Calculated properties

compound; symmetry; case; theory; result
tin germanide (Sn3Ge5); Fmm2, #42; -; BEEF-vdW; electronic DOS in a window of about ±0.4 eV centered on the Fermi energy 0.089 states/eV per atom
lanthanum palladium boride (La2Pd6B); R-3m, #166; (0001) facet, film thickness 10.3 Å; r2SCAN+SOC; electronic DOS in a window of about ±0.2 eV centered on the Fermi energy 0.304 states/eV per atom
intermetallic Mg2ZrRh; I4/mmm, #139; -; DFT (PBEsol); lowest optical phonon frequency at Γ (imaginary shown as negative) 121.1 cm-1
Heusler Co2FeGe; -; point defect Pt_Ge, sublattice concentration 1/8; TM; "electronic DOS in a window of about ±0.4 eV centered on the Fermi energy 0.502 states/eV per atom; spin polarization around the Fermi energy -19.10 %; total spin magnetic moment of the cell 44.02 Bohr magnetons; highest spin magnetic moment among all atomic sites 2.888 Bohr magnetons"